Formula & System & Theory & Remark & Result \\
\hline
Si$_{40}$O$_{70}$ model of amorphous SiOₓ with x = 1.75 & one He atom, at one cell's bottleneck, in a ring of 8 Si and 7 O atoms, centred 2.25 Å from the nearest atom of the undisturbed glass, closest contact He to O 2.35 Å & rev-vdW-DF2 on r²SCAN+rVV10 geometries & not checked against measurements; the glass is a bond-switching model & E$_{a}$ for permeation (highest transition state on the easiest route through the glass vs. the free gas) 0.26 eV; bottleneck energy of the easiest diffusion path through the glass, relative to the most stable site 0.32 eV \\
amorphous Nb2O5 & one N2 molecule, at one cell's bottleneck, in a ring of 6 Nb and 6 O atoms, centred 1.72 Å from the nearest atom of the undisturbed glass, closest contact N to O 2.41 Å & PBE0-D3(BJ) on r²SCAN+rVV10 geometries & not checked against measurements; a learned potential made the glass & E$_{a}$ for permeation (highest transition state on the easiest route through the glass vs. the free gas) 1.84 eV; bottleneck energy of the easiest diffusion path through the glass, relative to the most stable site 1.82 eV \\
densified a-SiO$_{2}$ & one NO molecule, at one cell's bottleneck, in a ring of 10 Si and 10 O atoms, centred 2.04 Å from the nearest atom of the undisturbed glass, closest contact N to O 2.23 Å & PBE0-D3(BJ) on r²SCAN+rVV10 geometries & not checked against measurements; the glass is a bond-switching model; the search can miss sites where the gas takes an electron or reacts & E$_{a}$ for permeation (highest transition state on the easiest route through the glass vs. the free gas) 1.72 eV; bottleneck energy of the easiest diffusion path through the glass, relative to the most stable site 1.74 eV \\
vitreous GeS$_{2}$ & one NH3 molecule, at one cell's bottleneck, in a ring of 9 Ge and 9 S atoms, centred 2.21 Å from the nearest atom of the undisturbed glass, closest contact N to Ge 2.17 Å & rev-vdW-DF2 on r²SCAN+rVV10 geometries & not checked against measurements; a learned potential made the glass; a lower path may be missing; the top is approximate, as no saddle converged & E$_{a}$ for permeation (highest transition state on the easiest route through the glass vs. the free gas) -0.17 eV; bottleneck energy of the easiest diffusion path through the glass, relative to the most stable site 0.90 eV \\
vitreous GeSe$_{2}$ & one CH4 molecule, in the limiting constriction of one cell, whose centre lies 2.13 Å from the nearest atom of the undistorted network, shortest contact 2.56 Å for H···Se & r²SCAN+rVV10 & not checked against measurements; a learned potential made the glass & E$_{a}$ for permeation (highest transition state on the easiest route through the glass vs. the free gas) 0.84 eV; bottleneck energy of the easiest diffusion path through the glass, relative to the most stable site 1.07 eV; ΔZPE (permeation barrier) 0.08 eV \\
vitreous Sc$_{2}$O$_{3}$ & one Kr atom, at one cell's bottleneck, in a ring of 5 Sc and 5 O atoms, centred 1.29 Å from the nearest atom of the undisturbed glass, closest contact Kr to O 2.54 Å & r²SCAN+rVV10 & not checked against measurements; a learned potential made the glass; bonds of the glass change; a lower path may be missing & E$_{a}$ for permeation (highest transition state on the easiest route through the glass vs. the free gas) 5.86 eV; bottleneck energy of the easiest diffusion path through the glass, relative to the most stable site 3.02 eV; ΔZPE (permeation barrier) 0.02 eV \\
vitreous TiSi$_{2}$O$_{6}$ & one H2O molecule, at one cell's bottleneck, in a ring of 3 Ti, 6 Si and 9 O atoms, centred 2.05 Å from the nearest atom of the undisturbed glass, closest contact H to O 1.85 Å & r²SCAN on r²SCAN+rVV10 geometries & not checked against measurements; a learned potential made the glass; bonds of the glass change; a lower path may be missing & E$_{a}$ for permeation (highest transition state on the easiest route through the glass vs. the free gas) 0.40 eV; bottleneck energy of the easiest diffusion path through the glass, relative to the most stable site 1.81 eV \\
amorphous ZrSiO4 & one Ar atom, at one cell's bottleneck, in a ring of 3 Zr, 3 Si and 6 O atoms, centred 0.77 Å from the nearest atom of the undisturbed glass, closest contact Ar to O 2.54 Å & rev-vdW-DF2 on r²SCAN+rVV10 geometries & not checked against measurements; a learned potential made the glass; bonds of the glass change & E$_{a}$ for permeation (highest transition state on the easiest route through the glass vs. the free gas) 4.04 eV; bottleneck energy of the easiest diffusion path through the glass, relative to the most stable site 3.42 eV \\
vitreous CaMgSi$_{2}$O$_{6}$ & one N2 molecule, at one cell's bottleneck, in a ring of 2 Ca, 1 Mg, 3 Si and 6 O atoms, centred 1.46 Å from the nearest atom of the undisturbed glass, closest contact N to O 2.38 Å & PBE0-D3(BJ) on r²SCAN+rVV10 geometries & not checked against measurements; a learned potential made the glass; bonds of the glass change; a lower path may be missing & E$_{a}$ for permeation (highest transition state on the easiest route through the glass vs. the free gas) 3.02 eV; bottleneck energy of the easiest diffusion path through the glass, relative to the most stable site 2.39 eV \\
vitreous Al$_{3}$O$_{3}$N & one Ne atom, in the limiting constriction of one cell, whose centre lies 1.84 Å from the nearest atom of the undistorted network, shortest contact 2.04 Å for Ne···Al & r²SCAN on r²SCAN+rVV10 geometries & not checked against measurements; a learned potential made the glass; bonds of the glass change; what the saddle joins is unconfirmed; the barrier is only a lower bound for its path & E$_{a}$ for permeation (highest transition state on the easiest route through the glass vs. the free gas) 3.05 eV; bottleneck energy of the easiest diffusion path through the glass, relative to the most stable site 2.30 eV \\
borosilicate glass (Si$_{30}$B$_{8}$O$_{72}$ model, Si:B = 15:4) & one CO2 molecule, at one cell's bottleneck, in a ring of 6 Si, 2 B and 8 O atoms, centred 1.98 Å from the nearest atom of the undisturbed glass, closest contact C to O 2.32 Å & r²SCAN on r²SCAN+rVV10 geometries & not checked against measurements; the glass is a bond-switching model & E$_{a}$ for permeation (highest transition state on the easiest route through the glass vs. the free gas) 1.06 eV; bottleneck energy of the easiest diffusion path through the glass, relative to the most stable site 1.29 eV \\
vitreous As$_{2}$Se$_{3}$ & one CH4 molecule, in the limiting constriction of one cell, whose centre lies 2.2 Å from the nearest atom of the undistorted network, shortest contact 2.57 Å for H···As & r²SCAN+rVV10 & not checked against measurements; a learned potential made the glass; one of the path's saddles is unconfirmed, so the barrier may be too low; a lower path may be missing & E$_{a}$ for permeation (highest transition state on the easiest route through the glass vs. the free gas) 1.12 eV; bottleneck energy of the easiest diffusion path through the glass, relative to the most stable site 1.24 eV; ΔZPE (permeation barrier) 0.07 eV \\
amorphous InGaZnO4 & one N2 molecule, at one cell's bottleneck, centred 1.98 Å from the nearest atom of the undisturbed glass, closest contact N to O 1.60 Å & PBE0-D3(BJ) on r²SCAN+rVV10 geometries & not checked against measurements; a learned potential made the glass; bonds of the glass change; the gas reacts beyond the saddle; the gas is partly an ion, which semilocal DFT favours; a lower path may be missing & E$_{a}$ for permeation (highest transition state on the easiest route through the glass vs. the free gas) 4.12 eV; bottleneck energy of the easiest diffusion path through the glass, relative to the most stable site 2.86 eV \\
amorphous silicon nitride with excess silicon and 13 at.% incorporated H (SiN:H, simulated as Si$_{52}$N$_{56}$H$_{16}$) & one NH3 molecule, at one cell's bottleneck, in a ring of 10 Si and 6 N atoms, centred 1.33 Å from the nearest atom of the undisturbed glass, closest contact H to H 1.65 Å & PBE0-D3(BJ) on r²SCAN+rVV10 geometries & not checked against measurements; the glass is a bond-switching model; for the intact gas, which may also react with the glass; a lower path may be missing & E$_{a}$ for permeation (highest transition state on the easiest route through the glass vs. the free gas) 1.58 eV; bottleneck energy of the easiest diffusion path through the glass, relative to the most stable site 2.11 eV \\
vitreous LaAlO$_{3}$ & one He atom, at one cell's bottleneck, in a ring of 2 Al, 2 La and 4 O atoms, centred 1.83 Å from the nearest atom of the undisturbed glass, closest contact He to O 2.09 Å & r²SCAN+rVV10 & not checked against measurements; a learned potential made the glass; the top is approximate, as no saddle converged & E$_{a}$ for permeation (highest transition state on the easiest route through the glass vs. the free gas) 1.41 eV; bottleneck energy of the easiest diffusion path through the glass, relative to the most stable site 1.24 eV; ΔZPE (permeation barrier) 0.07 eV \\
SiBCN (amorphous, 8 at% H, model formula Si$_{28}$B$_{24}$N$_{54}$C$_{8}$H$_{10}$) & one Xe atom, at one cell's bottleneck, in a ring of 4 Si, 4 B, 2 C and 6 N atoms, centred 1.2 Å from the nearest atom of the undisturbed glass, closest contact Xe to H 2.65 Å & PBE0-D3(BJ) on r²SCAN+rVV10 geometries & not checked against measurements; the glass is a bond-switching model; bonds of the glass change & E$_{a}$ for permeation (highest transition state on the easiest route through the glass vs. the free gas) 2.97 eV; bottleneck energy of the easiest diffusion path through the glass, relative to the most stable site 3.57 eV \\